Computed values

sample 10 of the junction between amorphous Ti0.50Si0.50 and the underlying Si with one In atom in an interstice of the film (site 1, coordination shell of 2 Ti and 8 Si)
functional: PET-MAD (a learned potential, unrelaxed)
ΔE_seg (bulk reference): 2.03 eV

insertion channel of the InH + H3CH2Si-Cl reaction
functional: CCSD(T) at the basis limit
insertion activation energy ΔE‡: 74.27 kJ/mol
energy of reaction: -51.41 kJ/mol

B for Si in plane 2 (site 4, with 1 Ti and 4 Si as neighbours) at a contact of amorphous Ti0.50Si0.50 on Si, sample 15
functional: a tunnelling model on r²SCAN (our DFT code, on VASP's structure)
decimal logarithm of the specific contact resistivity in ohm cm²: -9.20

B hop along O-Si(IV)-O (thick rough SiO2/Si(001) interface, model C, around site 34, θ(Si-O-Si) = 150° and 149°, strain ε = -5.0%, charge q = +1)
functional: PET-MAD (a learned potential)
reaction energy of the hop: -1.13 eV
migration barrier height ΔE_m: 1.21 eV

a-Ti0.62(Si,Ge)0.38/Si0.5Ge0.5 contact sample #2 with Si-site P (plane 2, site #3, neighbors 1 × Ti, 2 × Ge, 2 × Si)
functional: PET-MAD (a learned potential, unrelaxed)
ΔE_seg (bulk reference): -0.0495 eV

oxygen on a monolayer of Re on Pd on Re(0001) at -2% strain
functional: r²SCAN (our DFT code)
E_ads(O) at 1/4 ML: -3.59 eV
O adsorption energy (θ = 1/4 → 1/2 ML): -3.55 eV
incremental adsorption energy of O from 1/2 to 1 ML coverage: -3.26 eV
perpendicular stretch frequency ν_⊥ of O adatoms at 1/4 ML: 530 1/cm

boron dopant occupying germanium site 3 in atomic plane 1, surrounded by 1 Ti, 2 Ge and 1 Si atoms, in sample 2 of the interface between Si0.5Ge0.5 and amorphous Ti0.33(Si,Ge)0.67
functional: a tunnelling model on r²SCAN (VASP, relaxed)
decimal logarithm of the specific contact resistivity in ohm cm²: -9.04

Ga-doped a-Ti0.50(Si,Ge)0.50/Si0.5Ge0.5 contact (wide-cell sample 3, dopant on Ge site 5 in plane 5, with 3 Ge and 1 Si neighbors)
functional: r²SCAN (VASP, relaxed, k points: 3)
ΔE_seg (bulk reference): -0.215 eV
electron barrier height shift: 0.330 eV
volume increase due to the dopant: -0.838 Å3

substitutional Al on Si site 1 (1 Ge and 3 Si neighbors) in layer 4 of the a-Ti0.50(Si,Ge)0.50/Si0.5Ge0.5 interface (sample 3)
functional: HSE06 + SOC
ΔE_seg (bulk reference): -0.233 eV
electron barrier height shift: 0.624 eV

Σ5(210) grain boundary in Cu with a vacancy at the tight site
functional: LDA (CP2K, on a learned potential's structure)
grain boundary specific resistivity: 0.1349 fΩ m²

(11-24) grain boundary in ruthenium with carbon occupying interstitial position 2
functional: DFT (r2SCAN)
mean segregation energy ΔE_seg per point defect: -1.38 eV
GB energy: 1.26 J m-2
excess volume V_ex: 0.514 angstrom
grain boundary specific resistivity: 0.5912 fΩ m²

single As hop via Si⁰-Si²⁺-O (Si(111)/SiO2 interface, model A, entry no. 8, r(Si-Si) = 2.41 Å, θ(Si-O-Si) = 130°, strain ε = -2.0%)
functional: hybrid DFT (HSE06)
formation energy with the atom's chemical potential taken in crystalline Si: 2.26 eV
reaction energy of the hop: 0.875 eV

Σ27(552) grain boundary in Mo with its tight atom taken out
functional: PET-MAD (a learned potential)
mean segregation energy ΔE_seg per point defect: -2.37 eV
GB energy: 2.10 J m-2
excess volume V_ex: 0.231 angstrom

O2 on Ru(0001), with oxygen at 3/8 ML, away from the pair
functional: r²SCAN (VASP)
activation barrier for dissociation of O2: 0.00 eV
O2 dissociative adsorption energy E_ads: -4.13 eV
Φ before O2 adsorption: 5.52 eV

elementary sodium diffusion step from O to O past Si⁴⁺ at the interface of SiO2 with (001)-oriented silicon (structural model A, site 4, Si-O-Si bridges of 126° and 162°)
functional: PET-MAD (a learned potential)
formation energy with the atom's chemical potential taken in crystalline Si: -2.25 eV
migration barrier height ΔE_m: 0.0210 eV

O2 on a clean Pt monolayer on Ru(0001)
functional: r²SCAN (our DFT code)
activation barrier for dissociation of O2: 0.63 eV
O2 dissociative adsorption energy E_ads: -0.854 eV
Φ before O2 adsorption: 5.47 eV

oxygen on -2%-strained Re_ML/W(110)
functional: r²SCAN (our DFT code, four layers)
E_ads(O) at 1/4 ML: -3.49 eV
O adsorption energy (θ = 1/4 → 1/2 ML): -3.40 eV
incremental adsorption energy of O from 1/2 to 1 ML coverage: -2.82 eV
Δφ(θ = 1/4 ML): 0.11 eV
perpendicular stretch frequency ν_⊥ of O adatoms at 1/4 ML: 516 1/cm

substitutional As on Si site 2 (2 Ge and 2 Si neighbors) in layer 2 of the a-Ti0.50(Si,Ge)0.50/Si0.5Ge0.5 interface (sample 12)
functional: r²SCAN (VASP, relaxed)
ΔE_seg (bulk reference): -0.674 eV
electron barrier height shift: -0.594 eV
volume increase due to the dopant: 3.70 Å3

a (10-13) grain boundary in Ru with S for its roomy atom and S for its tight atom, in a 2-fold cell
functional: PET-MAD (a learned potential)
mean segregation energy ΔE_seg per point defect: -0.0191 eV
excess volume V_ex: 0.772 angstrom

Ga hopping along Ge(for Si³⁺)-O-Si⁴⁺ at a Si(001)/SiO2 interface, model B (across 25: Si-O-Si 153°)
functional: PET-MAD (a learned potential)
reaction energy of the hop: 0.412 eV
migration barrier height ΔE_m: 0.98 eV

Σ7(123) copper grain boundary containing an interstitial carbon impurity at site 2
functional: DFT (r2SCAN)
mean segregation energy ΔE_seg per point defect: -0.812 eV
GB energy: 0.418 J m-2
excess volume V_ex: 0.395 angstrom
grain boundary specific resistivity: 0.5413 fΩ m²

sulfur dopant occupying germanium site 3 in atomic plane 1, surrounded by 1 Ti, 2 Ge and 1 Si atoms, in sample 2 of the interface between Si0.5Ge0.5 and amorphous Ti0.33(Si,Ge)0.67
functional: PET-MAD (a learned potential, unrelaxed)
ΔE_seg (bulk reference): -1.08 eV

sample 2 of the junction between amorphous Zr0.50Si0.50 and the underlying Si with one P atom in an interstice of the film (site 2, coordination shell of 3 Zr and 3 Si)
functional: r²SCAN (VASP, relaxed)
ΔE_seg (bulk reference): -1.40 eV
electron barrier height shift: 0.0975 eV
volume increase due to the dopant: 4.47 Å3

O_ads on Cu/Pd(111) capped with one monolayer of Re (strain = -2%)
functional: r²SCAN (our DFT code)
E_ads(O) at 1/4 ML: -3.47 eV
O adsorption energy (θ = 1/4 → 1/2 ML): -3.65 eV
incremental adsorption energy of O from 1/2 to 1 ML coverage: -3.28 eV
perpendicular stretch frequency ν_⊥ of O adatoms at 1/4 ML: 553 1/cm